First-principles data

Crystal	Symmetry	Case	Method	Result
BeCu$_{2}$SiTe$_{4}$	I$\bar{4}$2m	Bi$_{Te}$ defect, 1 in 16	r2SCAN meta-GGA	a 5.801 angstrom; unit-cell edge length c 11.99 angstrom; ⟨d$_{NN}$⟩ (dopant site, 4-fold coordination) 2.601 angstrom; volume change per atom 0.397 %
Ti$_{4}$V$_{2}$C$_{3}$N$_{3}$	P4mm	-	DFT (PBEsol)	a 2.954 angstrom; unit-cell edge length c 12.67 angstrom
Sc$_{3}$Ga$_{2}$Al$_{3}$P$_{8}$ (scandium gallium aluminum phosphide)	Cmm2	-	r2SCAN meta-GGA	a 7.915 angstrom; b lattice parameter 7.919 angstrom; unit-cell edge length c 11.48 angstrom
ScAuOSe	P2$_{1}$	-	r2SCAN meta-GGA	a 5.472 angstrom; b lattice parameter 5.463 angstrom; unit-cell edge length c 10.61 angstrom
intermetallic La$_{2}$Zn$_{3}$Al$_{6}$	P31m	-	r2SCAN meta-GGA	a 7.786 angstrom; unit-cell edge length c 4.229 angstrom
CaGeO$_{3}$ wollastonite	-	Se$_{O}$ defect (site 8 of 9), 1 in 18	HSE06 hybrid DFT	a 7.481 angstrom; b lattice parameter 7.661 angstrom; unit-cell edge length c 8.158 angstrom; ⟨d$_{NN}$⟩ (dopant site, 2-fold coordination) 2.335 angstrom; volume change per atom 2.880 %
GeSi$_{5}$	Pmn2$_{1}$	-	HSE06 hybrid DFT	a 3.874 angstrom; b lattice parameter 11.62 angstrom; unit-cell edge length c 5.474 angstrom; density ρ 2.873 g/cm^3; mean nearest-neighbour distance 2.360 angstrom; smallest separation between two non-hydrogen atoms 2.350 angstrom
intermetallic Ir$_{7}$Rh$_{3}$	C2/m	-	r2SCAN meta-GGA	a 13.81 angstrom; b lattice parameter 3.831 angstrom; unit-cell edge length c 5.414 angstrom; density ρ 19.56 g/cm^3; mean nearest-neighbour distance 2.696 angstrom; lattice angle β of the conventional cell 101.3 deg
Ag2ZnSnS3Te	P1	Se substituting for S (site 2 of 2), 1 in 15	r2SCAN meta-GGA	a 5.666 angstrom; b lattice parameter 5.674 angstrom; unit-cell edge length c 7.368 angstrom; ⟨d$_{NN}$⟩ (dopant site, 4-fold coordination) 2.593 angstrom; volume change per atom 0.686 %
MgIn7	Fm-3m	Cd substituting for Mg, 1 in 4	r2SCAN meta-GGA	a 9.332 angstrom; ⟨d$_{NN}$⟩ (dopant site, 12-fold coordination) 3.318 angstrom; volume change per atom 0.438 %
Ni3C	P6322	-	r2SCAN meta-GGA	a 4.541 angstrom; unit-cell edge length c 4.279 angstrom
hexagonal Sb$_{2}$Te	P$\bar{3}$m1	Co$_{Sb}$ defect (site 3 of 3), 1 in 24	r²SCAN+rVV10	a 4.244 angstrom; unit-cell edge length c 17.67 angstrom; ⟨d$_{NN}$⟩ (dopant site, 3-fold coordination) 2.551 angstrom; volume change per atom -3.720 %
intermetallic Fe$_{3}$Pt$_{5}$	P2/m	-	DFT (PBEsol)	a 5.384 angstrom; b lattice parameter 3.819 angstrom; unit-cell edge length c 5.398 angstrom
tetragonal Br2Cl4Cs2Ir	I4/mmm	-	r2SCAN meta-GGA	a 7.570 angstrom; unit-cell edge length c 9.906 angstrom; density ρ 4.445 g/cm^3; mean nearest-neighbour distance 2.666 angstrom; separation of the closest pair of atoms 2.347 angstrom
MgSc$_{2}$ZrO (magnesium scandium zirconium oxide)	P2/m	-	r2SCAN meta-GGA	a 4.436 angstrom; b lattice parameter 4.430 angstrom; unit-cell edge length c 4.566 angstrom
intermetallic Co$_{6}$PdNi	P3m1	Cu$_{Co}$ defect (site 5 of 6), 16.7% Cu	r2SCAN meta-GGA	a 2.538 angstrom; unit-cell edge length c 16.41 angstrom; ⟨d$_{NN}$⟩ (dopant site, 12-fold coordination) 2.537 angstrom; volume change per atom 1.234 %
Cd3HgSe2Te2	Amm2	Sb substituting for Te, 1 in 8	r2SCAN meta-GGA	a 4.447 angstrom; b lattice parameter 8.964 angstrom; unit-cell edge length c 12.85 angstrom; ⟨d$_{NN}$⟩ (dopant site, 4-fold coordination) 2.763 angstrom; volume change per atom -0.196 %
intermetallic TiRhCuAl	F$\bar{4}$3m	Ga$_{Al}$ defect, 1 in 8	r2SCAN meta-GGA	a 6.046 angstrom; ⟨d$_{NN}$⟩ (dopant site, 8-fold coordination) 2.637 angstrom; volume change per atom -0.024 %
Y4RhNi3	Pmm2	Pt substituting for Ni (site 1 of 3), 1 in 12	r2SCAN meta-GGA	a 3.839 angstrom; b lattice parameter 4.087 angstrom; unit-cell edge length c 10.47 angstrom; ⟨d$_{NN}$⟩ (dopant site, 2-fold coordination) 2.627 angstrom; volume change per atom 0.686 %
Ag$_{2}$SnSTe$_{2}$	Cmc2$_{1}$	-	HSE06 hybrid DFT	a 13.53 angstrom; b lattice parameter 7.602 angstrom; unit-cell edge length c 7.098 angstrom; density ρ 5.658 g/cm^3; mean nearest-neighbour distance 2.603 angstrom; separation of the closest pair of atoms 2.504 angstrom
intermetallic SrCa$_{2}$MgAu$_{4}$	R$\bar{3}$m	In$_{Mg}$ defect, 1 in 4	r2SCAN meta-GGA	a 5.034 angstrom; unit-cell edge length c 26.01 angstrom; ⟨d$_{NN}$⟩ (dopant site, 8-fold coordination) 3.133 angstrom; volume change per atom 0.232 %
HfW$_{3}$N$_{2}$ (hafnium tungsten nitride)	P4mm	C$_{N}$ defect (next to 4 Hf and 2 W), 1 in 8	r2SCAN meta-GGA	a 3.117 angstrom; unit-cell edge length c 7.795 angstrom; ⟨d$_{NN}$⟩ (dopant site, 6-fold coordination) 2.213 angstrom; volume change per atom 0.424 %
FePO$_{4}$	C2	-	DFT (PBEsol)	a 7.325 angstrom; b lattice parameter 7.672 angstrom; unit-cell edge length c 5.180 angstrom
intermetallic Ta$_{3}$W$_{3}$Mo$_{2}$	Amm2	Hf$_{Ta}$ defect (next to 2 Mo, 2 Ta and 4 W), 1 in 12	r2SCAN meta-GGA	a 4.536 angstrom; b lattice parameter 9.079 angstrom; unit-cell edge length c 6.419 angstrom; ⟨d$_{NN}$⟩ (dopant site, 8-fold coordination) 2.805 angstrom; volume change per atom 0.431 %